{"compound": "Al2Ni", "space_group": "P-3m1", "method": "PBEsol", "formation energy [eV atom⁻¹]": -0.31}
{"compound": "RuIr", "space_group": "Pmmn", "method": "PBE", "formation energy [eV atom⁻¹]": -0.03}
{"compound": "Sc4O3Se2S", "space_group": "C2", "method": "r²SCAN+D3(BJ)", "formation energy [eV atom⁻¹]": -2.69}
{"compound": "niccolite (nickel arsenide)", "method": "PBEsol", "formation energy [eV atom⁻¹]": -0.34, "expt.": "formation enthalpy -72 kJ/mol (hexagonal, 298 K)"}
{"compound": "K4AgAuSb2", "space_group": "C2/m", "method": "PBEsol", "formation energy [eV atom⁻¹]": -0.43}
{"compound": "LiMgCo12P8", "space_group": "P-6m2", "method": "LDA", "remark": "doubtful: it includes the strain energy of another functional's geometry", "formation energy [eV atom⁻¹]": -0.76}
{"compound": "CoAuInBi", "space_group": "Pmn21", "method": "PET-OMat-S (machine-learned potential)", "remark": "doubtful: it relaxed to a cell whose proportions differ from the given one's by over 8%", "formation energy [eV atom⁻¹]": 0.12}
{"compound": "Si4Ge3C", "space_group": "P-43m", "method": "MACE-MPA-0 (machine-learned potential)", "formation energy [eV atom⁻¹]": 0.21}
{"compound": "TaWS4", "space_group": "Cm", "method": "LDA", "formation energy [eV atom⁻¹]": -1.22}
{"compound": "Ba6Sr6Pb4SO3", "space_group": "Fmm2", "method": "PBE", "formation energy [eV atom⁻¹]": -1.29}
{"compound": "MoGeSi", "space_group": "I4mm", "method": "PBEsol", "remark": "doubtful: it includes the strain energy of another functional's geometry", "formation energy [eV atom⁻¹]": -0.39}
{"compound": "BiSbTe3", "space_group": "C2/m", "method": "r²SCAN+rVV10", "remark": "doubtful: it includes the strain energy of another functional's geometry", "formation energy [eV atom⁻¹]": -0.19}
{"compound": "CoNi3H4", "space_group": "Pm-3m", "method": "r²SCAN", "remark": "doubtful: it includes the strain energy of another functional's geometry", "formation energy [eV atom⁻¹]": 0.03}
{"compound": "vanadium digermanide", "space_group": "P6_222", "method": "r²SCAN", "remark": "doubtful: it includes the strain energy of another functional's geometry", "formation energy [eV atom⁻¹]": -0.12}
{"compound": "Sr2HfTiO6", "space_group": "P4/mbm", "method": "LAK", "remark": "doubtful: it includes the strain energy of another functional's geometry", "formation energy [eV atom⁻¹]": -3.63}
{"compound": "calcium zirconate", "space_group": "P3m1", "method": "LAK", "remark": "doubtful: it includes the strain energy of another functional's geometry", "formation energy [eV atom⁻¹]": -3.48, "expt.": "CaZrO3 (Pnma): formation enthalpy -1765.2 kJ/mol (298 K)"}
{"compound": "TaWSe4", "space_group": "C2/m", "method": "PET-MAD-S 1.6 (machine-learned potential)", "remark": "doubtful: it includes the strain energy of another functional's geometry", "formation energy [eV atom⁻¹]": -0.76}
{"compound": "W2GeSi3", "space_group": "Amm2", "method": "PBE", "remark": "doubtful: it includes the strain energy of another functional's geometry", "formation energy [eV atom⁻¹]": -0.19}
{"compound": "ordered AlTe0.5Se0.25S0.25", "space_group": "P3m1", "method": "PBE+D3(BJ)", "formation energy [eV atom⁻¹]": -0.48}
{"compound": "Ti4PdPt3Sn2Si2", "space_group": "Cmm2", "method": "PET-OMAD-S (machine-learned potential)", "formation energy [eV atom⁻¹]": -0.83}
{"compound": "ordered HfSnTe0.5S1.5Se2", "system": "sheet", "method": "PET-OMat-S (machine-learned potential)", "formation energy [eV atom⁻¹]": -0.82}
{"compound": "HfCoNiSi2", "space_group": "P4/nmm", "method": "r²SCAN", "formation energy [eV atom⁻¹]": -0.75}
{"compound": "Ga3ScAl2N6", "space_group": "P31m", "method": "PBEsol", "formation energy [eV atom⁻¹]": -1.09}
{"compound": "Bi2Pd", "space_group": "I4/mmm", "method": "r²SCAN", "remark": "doubtful: it includes the strain energy of another functional's geometry", "formation energy [eV atom⁻¹]": -0.15}